Simulation summary

formula & case & functional & remark & result \\
\hline
free-standing ZrO$_2$ slab (parent phase: polar orthorhombic Pca21, orientation: (100), cation layers: 6) & polar axis c, 1×2 cell, bare, 1 Ba for Zr and 1 O vacancy per 51 Å² cell, dopants in the middle layers & r²SCAN+rVV10 & not checked against measurements & solution energy (taking up rock-salt BaO and giving off monoclinic ZrO2) 1.516 eV per Ba; magnitude of the change on doping in the vacuum-level step 0.82 eV \\
bixbyite Dy$_2$O$_3$ & Cr$_\text{Dy}$, 8a site, CN = 6 (O), d$_{avg}$ = 2.28 Å & r2SCAN & - & distance from the Cr atom to its nearest neighbour, O (charge +3) 1.72 Å; displacement of the Cr atom from the lattice site (charge +3) 0.29 Å \\
interstitial F at the coincidence interface of Si-terminated CoSi2(111) with β-Si3N4(0001) & area per solute 0.49 nm², supercell with 4:1 surface cells, rotation angle 0°, in-plane strains in Si$_3$N$_4$ of -1.2% and -1.2% & RPBE & not checked against measurements; an idealized interface, with no sites tried inside the Si3N4; depends on the coverage, as the cell is narrow & segregation energy from its most stable form, which pushes one Co off its site into an interstice, in bulk CoSi2 (negative if bound) (most stable site) -1.59 eV \\
amorphous mixed oxide of indium, gallium and zinc in the atomic proportions 2:3:1 & O atom (bonded to 3 In and 1 Zn; 3.23 Å from the defect) at an O vacancy (charge +2; the missing O was bonded to 1 In and 2 Ga; nearest metals Ga at 1.9 Å, In at 2.0 Å, Ga at 2.2 Å, In at 2.9 Å and Ga at 3.6 Å) & HSE06 on r²SCAN geometries & such values missed their lab check; a learned potential made the glass; includes a lasting rearrangement of the glass; the sign means little, as η is near 1 & quadrupole coupling C_Q of ¹⁷O -1.64 MHz \\
Ga_Hf near the a-HfO$_2$/a-InGaZn$_4$O$_7$ interface & layer: amorphous HfO$_2$, distance from interface 2: 0.4 Å, bonded atoms: 7 O & HISS & one site in one model; shallow levels aren't counted & stable charge with the Fermi level at the VBM of amorphous InGaZn4O7 1 e; stable charge with the Fermi level at the CBM of amorphous InGaZn4O7 -1 e \\
otherwise bare Ge(001)-(2×1) & reaction AsH2* → AsH* + H* (decomposition of an adsorbed fragment; the group's H moves to a surface Ge atom that is bonded to its site, and its As atom bonds to a surface Ge atom that is bonded to its site) at neighbouring atoms of two dimers in one row (Ge-AsH2 and Ge-H), surface supercell of 2.56 nm² & r²SCAN+rVV10 & - & H-Ge distance at the transition state (a bond that the reaction forms) 1.63 Å; As-Ge distance at the transition state (a bond that the reaction forms) 2.78 Å; As-H distance at the transition state (a bond that the reaction breaks) 2.05 Å; lower bound on the transition state's imaginary frequency 415 cm-1 \\
interstitially incorporated Ru in amorphous Y$_2$O$_3$ & charge: 0, configurational average over supercells & PBEsol on r²SCAN geometries & not checked against measurements; a learned potential made the glass; an electronic state is unsure; a lower path may be missing & barrier to migrate 10 Å from its lowest site 2.66 eV \\
ferroelectric orthorhombic HfO$_2$ & V$_\text{O}$–Y$_\text{Hf}$ pair, lowest-energy structure taken separately for each charge & HSE06 & the supercell may bias an open shell's anisotropy; not checked against measurements & slope of the formation energy with tensile biaxial strain in the (001) plane (charge 0) -55 meV/%; slope of the formation energy with tensile strain under uniaxial stress along [100] (charge 0) -16 meV/% \\
cubic Y$_2$O$_3$ & F$_\text{O}$, N↑ − N↓ equivalent to 0 μB at q = +1 and 1 μB at q = 0 & HSE06 + one-dimensional multiphonon theory & from an extrapolated curve; such values missed their lab check badly, and real capture can be far faster & direct multiphonon capture cross-section at 150 K (electron capture at charge +1) 1.4e-14 cm² \\
uncovered (110) face of tungsten & N atom (in C8H21N2Si; bonded to 2 C and Si) of reacted SiH2(NEt2)2 (split into C8H21N2Si (on W) and H (on W)), at a coverage of 0.67/nm² & r²SCAN ΔSCF on r²SCAN+rVV10 geometries & not checked against measurements; other products may be lower & core-level N 1s binding-energy shift (relative to N bonded to 2 C and Si in gaseous SiH2(NEt2)2, after adding the adsorbate-free surface's work function) -0.25 eV; initial-state part of the N 1s shift (relative to N bonded to 2 C and Si in gaseous SiH2(NEt2)2, after adding the adsorbate-free surface's work function) 1.54 eV; final-state (screening) part of the N 1s shift (relative to N bonded to 2 C and Si in gaseous SiH2(NEt2)2, after adding the adsorbate-free surface's work function) -1.79 eV \\
amorphous ternary oxide containing gallium and zinc in a mole ratio of 1 to 1 & O atom (bonded to 1 Ga and 3 Zn; 2.95 Å from the defect) at an O vacancy holding one H (charge +1; as H on metal; the missing O was bonded to 2 Ga and 1 Zn; nearest metals Ga at 1.5 Å, Ga at 2.1 Å, Zn at 2.3 Å, Ga at 3.3 Å and Ga at 3.4 Å) & LAK on r²SCAN geometries & such values missed their lab check; a learned potential made the glass & quadrupole coupling C_Q of ¹⁷O 1.46 MHz \\
(2×2) phase of fcc-site O on Ir(111) at 1/4 ML coverage & C atom (bonded to H and 2 C; one of 2 alike) of intact adsorbed (1,3-cyclohexadiene)(methylcyclopentadienyl)iridium, at a coverage of 0.98/nm² & r²SCAN on r²SCAN+rVV10 geometries & partly dissociated, with a bond stretched by over 18%; a bond of the surface opens & Bader charge of C (ground state) -0.02 e; Bader charge of C (with the core hole, counting its charge) -1.25 e; adsorbate's gain of Bader electrons with the core hole (which overstates the charge transfer) 0.79 \\
amorphous Ga-Zn oxide (Ga:Zn = 1:5) & Zn atom (with a share of the trapped electrons; neighbours O at 1.96, 2.05 and 2.19 Å; nearest metal Zn at 2.64 Å; 1.65 Å from the defect) at an O vacancy (charge 0; the missing O was bonded to 4 Zn; nearest metals Zn at 1.6 Å, Zn at 1.7 Å, Zn at 1.7 Å, Zn at 2.0 Å and Zn at 3.1 Å) & r2SCAN & not checked against measurements; a learned potential made the glass; with the core hole its sign may differ & initial-state Zn 1s binding-energy shift (relative to its element's mean in the defect-free film) 1.44 eV; initial-state Zn 1s binding-energy shift (relative to the same atom without the defect) 1.02 eV \\
a-TiO$_2$ & reaction Ti-O + CH3OH → Ti-OCH3 + H-O of one molecule with one Ti-O bond, attack on Ti bonded to 5 O, cleaving one 1.93 Å bond to O that bridges 2 Ti at 155°, site chosen for low product energy & transition-state theory on r²SCAN+rVV10 & not checked against measurements; a learned potential made the glass; other bonds change too; may be several orders of magnitude too high; the search is unsure in glasses with a metal; the attacked bond doesn't fully break; no tunnelling or back reaction & log10 of the rate constant in s⁻¹ (once the molecule is beside the bond, 25 °C) -7.9 \\
iPrOH adsorbed on Si(100)-(2×1), with one F on each dimer atom & coverage 0.85 per nm², intact & r²SCAN+rVV10 in VASP & not checked against measurements & adsorption energy (negative if bound) -0.68 eV \\
amorphous In-Ga-Zn oxide (In:Ga:Zn = 1:3:6) & Zn atom (bonded to 4 O; 3.77 Å from the defect) at an O vacancy holding one H (charge +1; as H on metal; the missing O was bonded to 1 Ga and 3 Zn; nearest metals Ga at 1.7 Å, Zn at 2.0 Å, Zn at 2.1 Å, Zn at 2.6 Å and Zn at 3.4 Å) & HSE06 on r²SCAN geometries & such values missed their lab check; a learned potential made the glass & quadrupole coupling C_Q of ⁶⁷Zn 15.2 MHz \\